Computed values

r²SCAN+rVV10//rev-vdW-DF2 predicts that cyclo-CCH2CH2CH(O)CHCH2CH2CH adsorbed on Rh(111) (remark: the same calculation in rev-vdW-DF2 missed its lab check; the slab's lower magnetic state isn't used) has a formation energy (against H2O(g), CH4(g) and H2(g)) of 7.61 eV. transition-state theory on rev-vdW-DF2//r²SCAN+rVV10 (no better than guessing on published processes) gives the initial uptake of tricarbonyl(trimethylenemethane)ruthenium after the inhibitor aniline (100 Pa; a full layer wherever it stays) on bare Ru(0001) surface relative to amorphous Ta2O5 with 4.7 OH nm⁻² (precursor at 10 Pa) (remark: this method missed its lab check on sticking probabilities; first steps on ideal surfaces, not a film's selectivity; one patch of a glass that a learned potential made; the slab has a lower form; this approach missed its lab check on selectivity; uptake on Ru(0001) may be too high; uptake on Ta2O5 may be too low) a log10 of the uptake rate on Ru(0001) over that on Ta2O5 (150 °C) of 31.2, a log10 of the uptake rate on Ru(0001) over that on Ta2O5 (250 °C) of 26.2 and a log10 of the uptake rate on Ru(0001) over that on Ta2O5 (350 °C) of 22.8.